| crystal | space group | case | functional | result | observed |
|---|---|---|---|---|---|
| WFe2Ni | P4/mmm, #123 | - | DFT-PBEsol | unit-cell edge length a 3.608 Å; c-axis lattice parameter 3.515 Å; ρ_calc 12.85 g/cm^3; average nearest-neighbor distance 2.519 Å | - |
| Ba2PbBr3I3 | P-62m, #189 | - | DFT-HSE06 | unit-cell edge length a 8.614 Å; c-axis lattice parameter 5.015 Å; ρ_calc 5.680 g/cm^3; average nearest-neighbor distance 3.345 Å | - |
| Ti3C2Si | P63/mmc, #194 | at 1.5 GPa | DFT-r2SCAN | unit-cell edge length a 3.059 Å; c-axis lattice parameter 17.64 Å; ρ_calc 4.546 g/cm^3; average nearest-neighbor distance 2.200 Å; shortest center-to-vertex distance in the Si coordination polyhedron 2.688 Å; longest Si–neighbour distance in the first coordination sphere 2.688 Å | Ti3C2Si (P63/mmc) at ambient pressure: a = 3.067 Å, density 4.51 g/cm³ (ceramic, bulk density, near fully dense, minor TiC and TiSi2, immersion) |
| HfNiGa | P-62m, #189 | +3% uniaxial deformation along [0001] | DFT-r2SCAN | unit-cell edge length a 6.735 Å; c-axis lattice parameter 3.476 Å; ρ_calc 11.20 g/cm^3; average nearest-neighbor distance 2.550 Å; shortest center-to-vertex distance in the Ga coordination polyhedron 2.456 Å; longest Ga–neighbour distance in the first coordination sphere 2.538 Å | - |